Computed values

Formula  Symmetry  Theory  Remark  Result
La₃Pt₈Au  R3m, #160  r2SCAN  -  La-5d N(EF) per eV per La atom 0.45; La-4f N(EF) per eV per La atom 0.056; Pt-5d N(EF) per eV per Pt atom 0.42; Au-5d N(EF) per eV per Au atom 0.054
Rb₂NaCmBr₆  Fm-3m, #225  r2SCAN+rVV10  -  valence band effective density of states Nv at 300 K 2.6e+20 per cm³; energy separation to the next valence band of the same spin 0.00 eV; energy separation between the spin-up and spin-down valence-band maxima 0.16 eV
Sc₂AgSe  Cmcm, #63  r2SCAN  -  n(Sc 3d) per atom summed over filled states 1.9; barycentre of the filled part of the Sc 3d band referenced to the Fermi energy -2.30 eV; n(Ag 4d) per atom summed over filled states 9.7; barycentre of the filled part of the Ag 4d band referenced to the Fermi energy -5.50 eV; n(Se 4p) per atom summed over filled states 4.8; barycentre of the filled part of the Se 4p band referenced to the Fermi energy -4.96 eV
YbPdIn4  Cmcm  r2SCAN  -  hyperbolic bandwidth 0.00 eV; average interband contribution to Im(ε) in the 800–2500 nm range 50
C₁₅H₁₆O₂  P2₁, #4  r2SCAN+rVV10  -  ⟨V_Bader⟩(C) 7.7 Å^3; ⟨V_Bader⟩(H) 6.5 Å^3; ⟨V_Bader⟩(O) 18.9 Å^3
Ca₂RhO₄  Pbam, #55  r2SCAN  -  mean combined spin moment of each Rh atom and the polarization it induces 1 μB
LiCeHf₂N₄  Cmcm, #63  r2SCAN  -  absolute value of the spin moment μS at the Ce site (SOC included) 0.68 μB; total spin moment M_spin with spin–orbit coupling (SOC) 0.74 μB per formula unit
Ti₂RhPd₂  Cmcm, #63  r2SCAN  -  electric field gradient Vzz at Pd -7.92 ×10²¹ V/m²; (Vxx − Vyy)/Vzz at the Pd site 0.00; Pd quadrupolar coupling constant CQ (absolute value) 126 MHz; highest NQR transition frequency for Pd 37.9 MHz
Ba₂AlPaO₆  Fm-3m, #225  r2SCAN + spin-orbit coupling  -  r2SCAN-calculated gap including spin-orbit effects 3.40 eV
Sr₁₁Au₄In₉  Cmmm, #65  r2SCAN  -  worst-axis ρ0λ 75.0 ×10⁻¹⁶ Ω m²
Y₃GaN  Pm-3m, #221  r2SCAN  -  formation energy from the elements -1.12 eV/atom
Er₂CuB₄O₁₀  P2₁/c, #14  r2SCAN shifted to the HSE06 gap  -  index of refraction along b at a wavelength of 589 nm 1.78; index of refraction at 589 nm along a principal axis tilted 14° from a 1.82; principal index of refraction at λ = 589 nm with vibration direction 14° from c 1.84
TaNb₆Pd  I4/mmm, #139  r2SCAN  -  n(Ta 5d) per atom summed over filled states 4.0; barycentre of the filled part of the Ta 5d band referenced to the Fermi energy -1.75 eV; n(Nb 4d) per atom summed over filled states 4.2; barycentre of the filled part of the Nb 4d band referenced to the Fermi energy -1.93 eV; n(Pd 4d) per atom summed over filled states 9.1; barycentre of the filled part of the Pd 4d band referenced to the Fermi energy -3.93 eV
LaTiN2  Pmmn  r2SCAN  -  worst-axis ρ0λ 21.2 ×10⁻¹⁶ Ω m²
Sr₂NiCoO₆  I4/mmm, #139  r2SCAN  -  mean combined spin moment of each Co atom and the polarization it induces 4.08 μB
Y₂IrPtC  P4/mmm, #123  r2SCAN  -  lightness (L*) 74; a* 0.00; CIELAB b* (+ yellow, − blue) 6; chroma (C*ab) 6
BaHgO₂  R-3m, #166  r2SCAN shifted to the HSE06 gap  -  direct absorption onset at α = 1 μm⁻¹ 4.09 eV; calculated onset energy in excess of the band gap Eg 0.11 eV; direct absorption onset at α = 10 μm⁻¹ 4.55 eV; α_dir(589 nm) 0.00 per μm; η_max of an ideal 0.5 μm thick solar cell (direct transitions only) 0.0 %
La₂RuZn₂  C2/m, #12  r2SCAN  elastically unstable  crystal density 7.17 g cm⁻³
CoIn₂SnO₆  R3, #146  r2SCAN+U shifted to the HSE06 gap  -  calculated onset energy in excess of the band gap Eg 1.15 eV; direct absorption onset at α = 10 μm⁻¹ 4.12 eV; α_dir(589 nm) 0.00 per μm; η_max of an ideal 0.5 μm thick solar cell (direct transitions only) 3.9 %
HfZrTiRh  Imm2, #44  r2SCAN  -  bulk modulus K 133 GPa
Fe₅Ni₆Cu  Cmmm, #65  r2SCAN  -  cell volume per atom 11.2 A^3/atom
C12H16Br2N2Na2O7S2  C2  r2SCAN+rVV10  -  shear modulus of elasticity 7.2 GPa; Young's modulus (Y) 18.4 GPa; negative ratio of transverse to axial strain 0.27; crystal density 2.01 g cm⁻³; inverse volume compressibility 11.1 GPa; universal anisotropy factor AU 1.8
Ca₅Bi₂Sb₂  Cmce, #64  HSE06  -  calculated electronic band gap 0.00 eV
Na₂VPN₄  I-4, #82  r2SCAN  -  electron effective mass in the ab plane 2.9 m_e; me* along c 2.4 m_e